Simulation summary

ordered Ta₀.₇₅Nb₀.₂₅C (Pmmm, No. 47); DFT-LDA (remark: doubtful: the k-mesh, or the interpolation on it, may be too coarse); density of states N(E) averaged over approximately EF ± 0.2 eV: 0.320 states/eV per atom
Zn7S6Se (Imm2), -0.5% biaxial strain in the (001) plane; GGA-PBEsol; direction-averaged hole mass mh (harmonic mean): 0.396 m0; strain-induced change in total energy: 0.333 meV per atom; average in-plane stress (tensile positive): -0.465 GPa
CaSnO2 (Pmma); MACE-MPA-0 (machine-learned potential); maximum zone-centre phonon frequency ω_max of the modelled cell: 381.1 cm⁻¹
ordered MoSe₁.₇₅Te₀.₂₅ (Pm, No. 6), under biaxial strain of +1.5% in the (001) plane; GFN1-xTB (tight binding) (remark: doubtful: it relaxed to a cell whose proportions differ from the given one's by over 8%); calculated smallest valence-to-conduction band gap at the same k-point: 1.014 eV
SnZn₄SiO₈ (F-43m, No. 216); r²SCAN (remark: doubtful); direction-averaged hole mass mh (harmonic mean): 2.373 m0
ordered HgS₀.₈Se₀.₂ (Cm, No. 8); PET-OMat-S (machine-learned potential); frequency of the lowest Γ-point optical mode (negative values denote imaginary frequencies): 25.12 cm⁻¹
AlCuNiMo (Pmmm, No. 47), under biaxial strain of +1% in the (001) plane; rSCAN; density of states N(E) averaged over approximately EF ± 0.2 eV: 0.968 states/eV per atom; Fermi-surface average of vF: 2.650 10⁵ m/s; strain-induced change in total energy: 1.648 meV per atom; average in-plane stress (tensile positive): 2.037 GPa
InB₃N₂As₂ (Imm2, No. 44); DFT-LDA; volume per atom: 14.8 A^3/atom
SnGe4SeTe4 (Cm), -3% biaxial strain in the (100) plane, other dimensions held; DFT-LDA; calculated smallest valence-to-conduction band gap at the same k-point: 0.454 eV
ordered Hf₀.₅Ti₀.₅O₂ (Pc, No. 7), -2.4% (001) biaxial strain, out-of-plane dimension fixed; GGA-PBEsol (remark: without LO-TO splitting); highest phonon wavenumber at q = 0 (without LO–TO splitting): 814 cm⁻¹
GaIn₂BAs₄ (I-4, No. 82); PBE+D3(BJ); calculated band gap: 0.49 eV
SnTiBa₂O₆ (P4/mmm, No. 123), under biaxial strain of -1.5% in the (001) plane; HSE; calculated band gap: 3.34 eV
ZnCdPdEu (F-43m, No. 216); MACE-MPA-0 (machine-learned potential) (remark: without LO-TO splitting); highest phonon wavenumber at q = 0 (without LO–TO splitting): 121 cm⁻¹
Pb₄S₂SeTe (Pm, No. 6), under biaxial strain of +0.75% in the (100) plane; GGA-PBE; direction-averaged hole mass mh (harmonic mean): 0.254 m0
elpasolite CLYC (Fm-3m, No. 225), at p = 1.5 GPa; GGA-PBE; static k value: 9.5
V2Mo2Ge3Si5 (Amm2); LDA (VWN); calculated band gap: 0.00 eV
orthorhombic lanthanum scandate, under biaxial strain of +1% in the (001) plane; GGA-PBEsol; me*: 1.28 m0
Hg₃AsSe₄I (P6₃mc, No. 186), at p = 4.5 GPa; GGA-PBEsol; volume per atom: 24.9 A^3/atom
NiTi₇Si₈ (Cm, No. 8), under biaxial strain of -0.8% in the (100) plane; MACE-MPA-0 (machine-learned potential); strain-induced change in total energy: 1.370 meV per atom; average in-plane stress (tensile positive): -1.899 GPa
SrPbSn2O6 (I-42m), +2% uniaxial strain along [001], other dimensions held; GGA-PBE; average nearest-neighbor distance: 2.210 angstrom; shortest O nearest-neighbour distance: 2.087 angstrom; maximum distance from O to its first-shell neighbors: 2.137 angstrom
CuRh₃ (Pmmm, No. 47); r²SCAN; density of states N(E) averaged over approximately EF ± 0.2 eV: 1.280 states/eV per atom; Fermi-surface average of vF: 2.883 10⁵ m/s
Al₄ZrBaGe₄ (P2/m, No. 10), under biaxial strain of -1.5% in the (001) plane; GGA-PBEsol; calculated band gap: 0.00 eV
GeSb₂STe₃, two-dimensional crystal, -3% in-plane uniaxial strain perpendicular to the shortest lattice vector; r²SCAN; strain-induced change in total energy: 4.734 meV per atom; 2D uniaxial stress σ (positive in tension): -2.514 N/m
MoVN₂ (P-3m1, No. 164), P-3m1 site ordering, fraction of unlike pairs = 12%; GGA-PBEsol; heat of formation: -0.99 eV atom⁻¹